First-principles data

Compound; Symmetry; Case; Functional; Remark; Result
rhombohedral CsYIn2Br6; No. 146; point defect Cl_Br (site 1 of 2), 1 out of 18; hybrid DFT (HSE06); -; "calculated largest gap near EF 3.576 eV; calculated ε(lowest unoccupied) − ε(highest occupied) 3.576 eV"
PtNiS4; P2/m; sheet, 1 layer; rev-vdW-DF2; -; cleaving energy 0.44 J/m²
Ti4C2SbP; P-6m2; Ge substituting for Sb, 1 in 4; DFT (r2SCAN); -; N(E) within ~0.4 eV of EF 0.440 states/eV per atom
rhombohedral Pd7Ag6(10-11); No. 166; d_slab = 8.8 Å; EAM (force field); -; surface energy γ 1.17 J/m²
monoclinic Pb3Zn2S5; No. 12; neutral point defect Pb_Zn, 30-atom supercell, referenced to the pure elements; DFT (r2SCAN); -; formation enthalpy 0.04 eV
W2SeTe3; -; sheet; HSEsol; doubtful; E_vac − E_CBM 3.75 eV
tetragonal MgAg2GeSe4(100); No. 82; d_slab = 8.9 Å; DFT (LDA); doubtful: it includes the strain energy of another functional's geometry; surface energy γ 0.67 J/m²
In2TeS4; I4/m; (100) surface, 14.5 Å film; DFT (r2SCAN); -; surface energy γ 0.24 J/m²
Co4Fe4PdPt3Ni4; C2/m; -; DFT (r2SCAN); -; net magnetization 1.54 μB/atom
tetragonal Ti2TaSn; No. 131; -; vdW-DF2; -; N(E) within ~0.4 eV of EF 1.435 states/eV per atom
Ag2BiSbF8; I4/mmm; -; DFT (PBEsol); -; E_form -1.83 eV per atom
MgSn7O8; I4mm; Bi substituting for Sn (site 4 of 7), 1 in 14; PBEsol+D3; doubtful: it includes the strain energy of another functional's geometry; ΔE_sub 0.98 eV
tetragonal Ti2NbGe2(100); No. 127; d_slab = 13.6 Å; HSEsol; -; N(E) within ~0.2 eV of EF 0.509 states/eV per atom
Pd9Au2Ag; P4/mmm; neutral N interstitial, 24-atom cell, from the pure elements; r²SCAN+D3(BJ)-ATM; -; formation enthalpy 2.48 eV
monoclinic Ag4Hg2Sn2SOTe6; No. 8; -; DFT (r2SCAN); -; "average distance from S to its 4 nearest neighbors 2.571 Å; average distance from O to its 4 nearest neighbors 2.509 Å"
monoclinic CuIn; No. 12; point defect Hg_In (next to 6 Cu and 6 In), 1 out of 15; DFT (r2SCAN); -; N(E) within ~0.4 eV of EF 0.223 states/eV per atom